Computed values

Task: estimate the HSE06 ΔSCF result for an O atom (bonded to 1 H at 0.98 Å and 3 Zn at 2.00 to 2.09 Å; bonded to the added H; 5.3 Å into the amorphous InGaZn4O7 from the interface) at Sn on Zn's site with added H (charge +3; 3.3 Å into the amorphous InGaZn4O7 from the interface) in a stack of amorphous Al2O3 on amorphous InGaZn4O7 (remark: atoms' shifts narrowly missed their lab check; one small model of the interface).
Answer: core-level O 1s binding-energy shift (relative to the same atom without the defect) 2.46 eV

Q: What does r2SCAN meta-GGA give for H_i defect in amorphous In-Ga oxide, cation ratio In:Ga = 1:2 (charge -1, hydroxyl O bonded to Ga at 1.87 and 1.88 Å, next O at 1.37 Å from H) (remark: a learned potential made the glass; this method's wavenumbers just missed their lab check)?
A: The harmonic O-H stretch wavenumber is 1640 cm-1, the O-H bond length is 1.089 Å and the Bader charge of H is 0.63 e.

Task: estimate the PBEsol (partly with r2SCAN force constants) + T-matrix and Boltzmann transport result for Sb on As's site in zinc-blende AlAs in F-43m (neutral, 1e20 defects/cm³) (remark: the same calculation in r2SCAN missed its lab check).
Answer: reduction of the lattice thermal conductivity at 300 K 40 % and added thermal resistivity at 300 K 9.5 m K/kW

Task: estimate the r2SCAN meta-GGA result for cubic Ge (germanium) in #227 (sheared along [$\bar{1}$$\bar{1}$2] on (111), cell otherwise free to relax).
Answer: lowest phonon frequency (over a small supercell's wavevectors without the translations, negative if imaginary, at 14% shear strain) 2.17 THz and lowest phonon frequency (over a small supercell's wavevectors without the translations, negative if imaginary, at 21% shear strain) 1.83 THz

Task: estimate the rev-vdW-DF2 result for Co/Si-terminated CoSi$_{2}$(110) with an adlayer of N atoms (cell cross-section 1.21 nm^2) (remark: the surface itself rearranges; lies above a mixture of thinner and denser layers in rev-vdW-DF2; may be far too high, as forms that rebuild the surface were set aside).
Answer: work function (9.9 per nm²) 5.50 eV, mean Bader charge per adsorbate (9.9 per nm²) -2.01 e, work function (13.2 per nm²) 5.60 eV and mean Bader charge per adsorbate (13.2 per nm²) -2.02 e

Q: What does r2SCAN meta-GGA give for interstitial As in diamond cubic Si in Fd-3m (charge -1) (remark: such values missed their lab check; one k-point can split like atoms by about 0.3 eV; the frozen core may make Si's shifts 10 to 20% too large)?
A: The initial-state Si 2p binding-energy shift from the perfect crystal (mean over 3 atoms 4.0 Å from the defect's centre) is -0.26 eV, the initial-state Si 2p binding-energy shift from the perfect crystal (mean over 2 atoms 4.7 Å from the defect's centre) is -0.42 eV and the initial-state Si 2p binding-energy shift from the perfect crystal (mean over 2 atoms 5.1 Å from the defect's centre) is -0.33 eV.

Task: estimate the LDA + Landauer transport result for manganese at the Σ5 [001](210) symmetrical tilt grain boundary in fcc rhodium (substitutional (Rh replaced), solute loading 3.1 atoms per nm²) (remark: the same calculation in r2SCAN missed its lab check on pure metals' clean boundaries; what a magnetic solute adds depends strongly on the functional; may not be converged).
Answer: specific resistance of one spin channel alone (spin up) 0.759 fΩ m² and specific resistance of one spin channel alone (spin down) 0.885 fΩ m²

Q: What does r2SCAN+rVV10 give for polar o-ZrO$_{2}$ co-doped with cation-site Sc (12.5%) and anion-site F (6.25%) (fully relaxed (zero stress), one Zr$_{28}$Sc$_{4}$O$_{60}$F$_{4}$ SQS realization, single ferroelectric domain, Voigt axes 1 ∥ long lattice vector and 3 ∥ P counted from fluorite)?
A: The clamped-ion piezoelectric constant e33 is 0.59 C/m², the internal-strain part of the piezoelectric constant e33 is -1.91 C/m² and the clamped-ion elastic constant C33 is 409 GPa.

Q: What does BEEF-vdW on rev-vdW-DF2 geometries give for an ordered monolayer of the phosphonic acid C12H11O3P (R-PO(OH)2 → RPO3H* + H*, R = biphenyl-4-yl, H* on a surface anion) on bare monoclinic WO3(001) (3.69 molecules per nm², 2 per cell) (remark: this kind of calculation missed its lab check; such changes were mostly too negative; protons moved, so the layer isn't quite the equation's product)?
A: The change in work function on coating (the step in the vacuum level, with no band bending) is -2.20 eV.

Q: What does RPA@PBEsol//r2SCAN+rVV10 give for the H$_{2}$O + clean bixbyite In$_{2}$O$_{3}$(111) system (associative (non-dissociative) adsorption at 0.56 nm⁻²)?
A: The adsorption energy (negative if bound) is -0.80 eV.

Q: What does optB88-vdW//rev-vdW-DF2 give for an adsorbed CH$_{3}$ layer on Sc/Si-terminated ScSi(010) (lattice constants c < a < b) (cell cross-section 1.16 nm^2) (remark: not checked against measurements; the surface itself rearranges)?
A: The mean adsorption energy per adsorbate (negative if bound) (10.3 per nm²) is -1.69 eV and the mean adsorption energy per adsorbate (negative if bound) (11.2 per nm²) is -1.54 eV.

Task: estimate the r2SCAN+rVV10//rev-vdW-DF2 result for the reaction Rh(acac)2* + H* → Rh(acac)* + Hacac* on Si-terminated MnP-type RhSi(011) (axes b < a < c) (Hacac: acetylacetone (enol), acac: acetylacetonate) (remark: this method puts whole depositions too far uphill).
Answer: reaction energy (each species adsorbed separately) -0.29 eV

Q: What does optB88-vdW//rev-vdW-DF2 give for the reaction Al(EtCp)(CH3)* → Al(EtCp)* + CH3* on Al-terminated RuAl(100) (remark: this method puts whole depositions too far uphill)?
A: The reaction energy (each species adsorbed separately) is 0.44 eV.

Task: estimate the ωB97X-D3(BJ) result for gaseous WCl2⁺ (quartet, cation of: tungsten dichloride).
Answer: Hirshfeld charge on the W atom 0.82 e, Hirshfeld charge on each Cl atom 0.09 e, Hirshfeld spin population on the W atom 2.94 and Hirshfeld spin population on each Cl atom 0.03

Task: estimate the r2SCAN ΔSCF on r2SCAN+rVV10 geometries result for a C atom (bonded to O and Co) of intact adsorbed CoCp(CO)2 on pristine TiN (100) facet (surface coverage 0.86 nm⁻²) (remark: its lab check passed, but had no case like this; partly dissociated, with a bond stretched by over 18%).
Answer: core-level C 1s binding energy (from the Fermi level, calibrated to one measured line) 286.10 eV

Task: estimate the LAK on r2SCAN geometries result for an O atom (bonded to 2 In and 1 Ga; 2.92 Å from the defect) at interstitial H (charge -1; as H on metal; nearest metals Ga at 1.7 Å, In at 2.0 Å, In at 2.7 Å, Ga at 3.0 Å and In at 3.6 Å) in a-InGaO (In:Ga = 1:1) (remark: such values missed their lab check; a learned potential made the glass; usually not the lowest form at this charge).
Answer: quadrupole coupling C_Q of ¹⁷O 4.59 MHz